DFT results

r2SCAN meta-GGA run on Li₂CmMo₄PoO₁₆ in P-4 finished: Po 6p orbital occupancy per atom = 1.6, normalized first moment of the occupied Po 6p projected density of states about the VBM = -7.22 eV, O 2p orbital occupancy per atom = 4.8, normalized first moment of the occupied O 2p projected density of states about the VBM = -5.10 eV
r2SCAN+rVV10 run on LiTlCdTe₂ (lithium thallium cadmium telluride) in C2/m finished: average Li Bader charge = 0.88 e, average Tl Bader charge = 0.51 e, average Cd Bader charge = 0.54 e, average Te Bader charge = -0.96 e
r2SCAN meta-GGA run on Rh₂SnP (rhodium tin phosphide) in Pmmn finished: reflectance at 450 nm = 47 %, reflectance at 550 nm = 54 %, reflectance at 633 nm = 53 %, reflectance at 650 nm = 53 %
r2SCAN+U+rVV10 run on V₃SBr₆Cl in Cm finished: energy above the convex hull = 32 meV/atom, density ρ = 4.24 g/cm^3
r2SCAN+rVV10 run on C₁₇H₁₅NO₄S in P-1 finished: hole effective mass at 5° from the a axis = 6.4 m0
r2SCAN+rVV10 shifted to the HSE06 gap run on K₂YbMgP₂ (potassium ytterbium magnesium phosphide) in P-4m2 finished: calculated E_onset − Eg = 0.11 eV, direct-transition absorption onset at α = 10 × 10⁴ cm⁻¹ = 1.94 eV, α_dir(589 nm) = 13 per μm, ideal solar cell efficiency η (thickness L = 0.5 μm, direct absorption) = 28.0 %
r2SCAN meta-GGA run on CaPd₄SnP₂ (calcium palladium tin phosphide) in P4/mmm finished: average Ca Bader charge = 1.44 e, average Pd Bader charge = -0.35 e, average Sn Bader charge = 0.67 e, average P Bader charge = -0.36 e
r2SCAN meta-GGA run on bismuth zinc titanate (Bi₂ZnTiO₆) in I4mm finished: average atomic basin volume of bismuth from Bader analysis = 18.9 Å³, average atomic basin volume of zinc from Bader analysis = 9.9 Å³, average atomic basin volume of titanium from Bader analysis = 7.2 Å³, average atomic basin volume of oxygen from Bader analysis = 13.1 Å³